Simulation summary

Calculations on the band of the bend of CH bonded to two C and Hf (the 5th highest in wavenumber of 5 such; 3 modes per cell) at the reacting site after the step O-Hf(C5H5)(NMe2)(OH)* + H2O → O-Hf(C5H5)(OH)2* + HNMe2 (earlier: HfCp(NMe2)3 binds at O-H and loses NMe2 as HNMe2, then H2O replaces the grafted group's NMe2 with OH, releasing HNMe2) on hydroxylated (101) face of α-cristobalite SiO$_{2}$ with 4.9 OH nm⁻² present as single silanols (1.6 nm² cell) with rev-vdW-DF2 (remark: such values missed their lab check in r2SCAN+rVV10; the product may have lower forms) yield a harmonic freq. (intensity-weighted avg.) of 794 cm^-1.